DFT results

YIn5O9 [Cm] / r²SCAN+D3(BJ)-ATM (remark: doubtful: it includes the strain energy of another functional's geometry) / mixing energy relative to Y2O3 and In2O3 in the C2/m structure: 1.309 meV per atom